r2SCAN predicts that the Co$_{3}$Ni$_{2}$O$_{8}$(100) surface (space group C2/m) (13.3-Å-thick slab) has a magnetic moment of 0.4 μB per atom. HSE06 predicts that SrCaPtLi (space group Cm) has a formation energy of -0.5 eV per atom. r2SCAN gives the BaGa$_{5}$(11$\bar{2}$0) surface (space group P6/mmm) (9.1-Å-thick slab) a work function of 3.2 eV. r2SCAN gives a neutral Rh vacancy defect (Vac$_\text{Rh}$) in LaRhGa$_{6}$ (space group P4/mmm) (32-site supercell) a density of states within about 0.4 eV of the Fermi level of 0.319 states/eV per atom. r2SCAN gives the RbCdGeAs$_{2}$(010) surface (space group P$\bar{1}$) (15.6-Å-thick slab) a surface energy of 0.3 J/m². PET-MAD-S 1.6 (machine-learned potential) gives Hf$_{3}$ZrGaSi (space group C2) a formation energy of -0.6 eV per atom. PBEsol predicts that a substitutional Co impurity at the Fe site (Co$_\text{Fe}$) in Fe$_{3}$GaSi$_{2}$ (space group P6/mmm) (with 16.7% cobalt) has a density of states within about 0.4 eV of the Fermi level of 0.667 states/eV per atom, a spin polarisation near the Fermi level of -54.12 %, a net spin moment of the cell of 6.945 μB and a largest spin moment on one atom of 1.464 μB. HISS gives the Mg$_{2}$RhNiSb$_{2}$(010) surface (space group Ibam) (18.6-Å-thick slab) a density of states within about 0.2 eV of the Fermi level of 0.322 states/eV per atom.